PBEsol predicts that Fe (space group Fm-3m) (+1.5% uniaxial strain along [111]) (remark: doubtful) has a net moment of 0.45 μB/atom. When unstrained Fe (bcc ferrite (α)) is measured, the saturation moment per atom is 2.22 μB.
PBEsol gives Ca6TaSO7 (space group #216) a lowest optical phonon at the zone centre (negative if imaginary) of 81.57 cm⁻¹.
revTPSS predicts that ferroelectric orthorhombic ZrO2 (ε_biax = +3% in the (010) plane) has a mean electron mass of 1.35 m_e.
PBEsol predicts that Ga4Al3In3P4Sb6 (space group #8) has a volume of 26.7 Å³/atom.
optB86b-vdW predicts that Co2NiSn (space group #123) has a net moment of 0.53 μB/atom.
MS2 predicts that TiCoGe (space group #189) (at 2.5 gigapascals) has a net moment of 0.32 μB/atom.
vdW-DF3-opt1 gives FeAlGe (space group P4/nmm) a bulk modulus of 140 GPa.
vdW-DF-cx gives MoP2 (space group #36) a volume of 14.7 Å³/atom.
r2SCAN predicts that Ga2AlN2Sb (space group P3m1) has a density of 5.321 g/cm³, a mean distance to the nearest neighbour of 2.069 Å, a lattice constant a of 3.132 Å, a lattice constant c of 11.62 Å and a mean distance from the Sb site to its 4 nearest neighbours of 3.039 Å.
SCAN predicts that IrCu3Al6 (space group #156) (remark: doubtful: it includes the strain energy of another functional's geometry) has an energy of formation of -0.53 eV/atom.
PBEsol predicts that NiFe3O6 (space group Cmmm) (remark: doubtful) has a volume of 9.3 Å³/atom.
PBEsol predicts that hexagonal Co2Ge has a lattice constant a of 3.943 Å, a lattice constant c of 4.923 Å, a density of 9.542 g/cm³ and a mean distance to the nearest neighbour of 2.338 Å. As measured, it has a = 3.92, c = 5 Å (NiAs type) and a density of 8.91 g/cm³ (hexagonal).
r2SCAN gives Au2NiSn (space group #160) (+1.8% shear deformation between [1-100] and [0001]) a calculated band gap of 0.00 eV.
PBEsol predicts that AlIn (space group #43) has a density of 5.520 g/cm³, a mean distance to the nearest neighbour of 2.882 Å, a lattice constant a of 10.49 Å, a lattice constant b of 10.60 Å and a lattice constant c of 6.136 Å.
EAM (force field) predicts that PtCu5Co4 (space group #156) has an elastic constant C44 of 41.26 GPa, a Poisson's ratio (Hill average) of 0.348, a longitudinal speed of sound in a polycrystal of 4.518 km/s, a transverse speed of sound in a polycrystal of 2.179 km/s and an elastic Debye temperature of 320.6 K.
HSE06 predicts that CsGeO6Cl (space group P312) (+0.8% uniaxial strain along [11-20]) has a calculated smallest direct gap of 4.336 eV, an energy relative to the unstrained cell of 0.417 meV/atom and a uniaxial stress, positive in tension of 1.327 GPa.